Simulation summary

crystal; space group; system; method; remark; result
reactant complex of the gas-phase ligand exchange Rh(C2H4)2(acac) + Al(CH3)3 → Rh(C2H4)2(CH3) + Al(acac)(CH3)2; -; "singlet; acac: acetylacetonate"; ωB97X-D3(BJ); -; "Al-O distance (bond that the reaction forms) 1.98 Å; Al-O Mayer bond order (bond that the reaction forms) 0.39"
CoSi2; Fm-3m; fluorite-type structure, in tension along [100], other stresses relaxed; r2SCAN meta-GGA; "run without spin, though a magnetic state lies lower at the highest stress; past the first instability in r2SCAN"; "strain energy (at 45% tensile strain) 675.5 meV/atom; strain energy (at 47.5% tensile strain) 741.0 meV/atom; strain energy (at 50% tensile strain) 807.4 meV/atom; strain energy (at 52.5% tensile strain) 874.4 meV/atom; strain energy (at 55% tensile strain) 941.7 meV/atom; strain energy (at 57.5% tensile strain) 1009.0 meV/atom"
Rh₂Si; Pnma; stoichiometric compound; PBEsol + transition-state theory with r2SCAN vibrations; "the same calculation in r2SCAN missed its lab check on diffusion in compounds; a lower path may exist"; "Arrhenius activation energy at 300 °C of the net-transport (not tracer) diffusivity of whole formula units (along a) 4.48 eV; log10 of the net-transport (not tracer) diffusivity of whole formula units in cm²/s at 100 °C (along a) -59.5; log10 of the net-transport (not tracer) diffusivity of whole formula units in cm²/s at 300 °C (along a) -38.5; log10 of the net-transport (not tracer) diffusivity of whole formula units in cm²/s at 400 °C (along a) -32.7"
amorphous Si3N4 with 4.3 F and 4.3 NH per nm²; -; band of the N-H stretch of NH bonded to two Si (3 modes per cell), in-plane cell area of 1.2 nm²; r2SCAN+rVV10; "such values missed their lab check in r2SCAN+rVV10; one small patch, and a learned potential made the glass"; "harmonic wavenumber (intensity-weighted mean) 3551 cm-1; anharmonic wavenumber (Morse estimate) 3393 cm-1; harmonic wavenumber with D in place of H 2598 cm-1"
gas-phase dissociative ionization e⁻ + GeH2MeCl → GeH2Cl + CH3⁺ + 2 e⁻; -; -; CCSD(T)//ωB97X-D3(BJ); not checked against measurements; thermochemical threshold energy at 0 K 13.22 eV
In3AlAs4; P-43m; Y on Al's site, an ordered alloy; HSE06 hybrid DFT; -; only stable charge 0.00 e
gas-phase reaction AlBr3(NCMe) → AlBr3 + MeCN; -; NCMe: acetonitrile; r2SCAN-D4//PBE0-D3(BJ); this method missed its lab check; bond dissociation enthalpy at 298 K 116.8 kJ/mol
reaction Hf(Cp)* → Hf* + (Cp)* on Hf/N-terminated HfN(100); -; -; rev-vdW-DF2; "the saddle has no imaginary mode on a rigid slab; close to its periodic image, so may depend on the cell's size; a much lower path may exist"; "Hf-C distance in the transition state (breaking bond) 3.90 Å; net Bader charge on the adsorbate in the transition state -0.48 e; zero-point correction to the forward barrier -0.06 eV"
magnesium atom replacing aluminum at the Σ3 [11̄0](112) symmetric tilt grain boundary in NiAl of CsCl type; -; one impurity atom per 0.80 nm²; DFT (PBEsol); not checked against measurements; segregation energy from a substitutional site in bulk NiAl (negative if bound) (most stable site) -0.10 eV
SiH₃Cl* → SiH₃* + Cl* on the Si-terminated Mo₅Si₃(110) surface; -; -; r2SCAN+rVV10//rev-vdW-DF2; not checked against measurements; reaction energy (each species adsorbed separately) -0.84 eV
organosilicate glass (SiCOH) with two methyl groups to three Si (modelled as Si27C18O45H54); -; one H2O molecule, at one cell's bottleneck, centred 2 Å from the nearest atom of the undisturbed glass, closest contact H to H 2.08 Å; transition-state theory on r2SCAN+rVV10; "not checked against measurements; the glass is a bond-switching model; a lower path may be missing; uncertain by an order of magnitude or more; a real film may be far more permeable"; "log10 of the permeability in mol/(m s Pa) (that cell's, dilute gas, 200 °C) -14.0; log10 of the permeability in mol/(m s Pa) (that cell's, dilute gas, 400 °C) -14.0"
Si dangling bond backed by two C and one N near the nitrided SiO₂/4H-SiC(112̄0) interface; -; 0.6 Å into the 4H-SiC from interface 1, total charge 0, reaction: Si• + H2O → Si-OH + H; r2SCAN+rVV10; "one path at one site in one model; an end point may not be fully relaxed; the path dips below its end; not checked against measurements"; reaction energy (final less initial state) -0.02 eV
low-density amorphous InGaZnO₄ (5.24 g/cm³); -; O atom (bonded to 2 Ga and 1 Zn at 1.82 to 2.01 Å), pristine, quenched model 6; HSE06 on r2SCAN geometries; "such values missed their lab check; a learned potential made the glass"; quadrupole coupling C_Q of ¹⁷O 4.43 MHz
amorphous phase of In-Ga-Zn-O with 3:1:1 cation stoichiometry; -; "H atom (of a hydroxyl; nearest O at 0.972 and 2.93 Å; its O has In at 2.27 Å (which has 6 O), In at 2.28 Å (6 O), In at 2.62 Å (6 O)) at interstitial H (charge +1; as a hydroxyl; nearest metals In at 2.6 Å, In at 2.6 Å, In at 3.0 Å, Ga at 3.2 Å and In at 3.8 Å)"; HSE06 on r2SCAN geometries; "such values missed their lab check, which had only other elements; a learned potential made the glass"; "quadrupole coupling C_Q of ²H 0.292 MHz; field-gradient asymmetry η 0.05"
Cu + La system (two neutral atoms in free space); -; interaction energy as a fraction of the bare internuclear repulsion, lowest state identified; scalar-relativistic r2SCAN; "not checked against measurements; r2SCAN's free La atom has a configuration that isn't the lowest in CCSD(T)"; "screening function (1.6 Å apart) 0.000534; screening function (1.8 Å apart) 0.000139; screening function (2 Å apart) -5.45e-05; screening function (2.2 Å apart) -0.000155"
surface reaction SiBr₃CH₃_ads → SiBr₃_ads + CH₃_ads on tetragonal MoSi₂(112), Si termination; -; -; RPBE//rev-vdW-DF2; not checked against measurements; reaction energy (each species adsorbed separately) -1.06 eV